Mo3Cr13 (Amm2)
functional: DFT (r2SCAN)
compression modulus: 124 GPa

CeCuAsN (P4/nmm, #129)
functional: DFT (r2SCAN)
compression modulus: 85 GPa

Ba2ZnF6 (I4/mmm, #139)
functional: DFT (r2SCAN)
compression modulus: 67 GPa

CaMo2O4 (Fd-3m, #227)
functional: r2SCAN+U
compression modulus: 148 GPa

CdGa4Sb4Se (Cm)
functional: r2SCAN+rVV10
compression modulus: 54 GPa

Sr4CaO5 (R-3m, #166)
functional: DFT (r2SCAN)
compression modulus: 97 GPa

Ce6YO12 (R-3)
functional: DFT (r2SCAN)
compression modulus: 151 GPa

Ti6C2N (C2/m, #12)
functional: DFT (r2SCAN)
compression modulus: 147 GPa

La5Ga2Bi (I4/mcm, #140)
functional: r2SCAN+rVV10
compression modulus: 44 GPa

LiMg6GaO8 (Fm-3m)
functional: DFT (r2SCAN)
compression modulus: 162 GPa

Hf3SiO8 (P-43m, #215)
functional: r2SCAN+rVV10
compression modulus: 258 GPa

Li2Mo3S4 (P1, #1)
functional: DFT (r2SCAN)
compression modulus: 74 GPa

BaGe7P12 (R-3)
functional: r2SCAN+rVV10
compression modulus: 52 GPa

NiSnP (Pbca, #61)
functional: DFT (r2SCAN)
compression modulus: 114 GPa

ZnIn2TeS3 (Pm, #6)
functional: r2SCAN+rVV10
compression modulus: 38 GPa

Cr2SiO4 (Fddd, #70)
functional: DFT (r2SCAN)
compression modulus: 118 GPa
measured: bulk modulus 94.7 GPa (thenardite structure, high-pressure structure refinement)